First-principles data

[r2SCAN meta-GGA] amorphous oxide of Ga and Zn in the atomic ratio 5:1, Ga atom (bonded to 4 O; 3.25 Å from the defect) at interstitial H (charge -1; as a hydroxyl; nearest metals Ga at 2.5 Å, Zn at 2.6 Å, Ga at 2.7 Å, Zn at 2.8 Å and Ga at 3.0 Å) (remark: not checked against measurements; a learned potential made the glass; metals trap two of the electrons; without the cell's charged background, about 0.2 eV higher per unit of positive charge; with the core hole its sign may differ): initial-state Ga 1s core-level shift (CLS) from the mean Ga binding energy in the defect-free film = 0.42 eV, Ga 1s binding energy shift in the initial-state approximation, relative to the same atom without the defect = 0.41 eV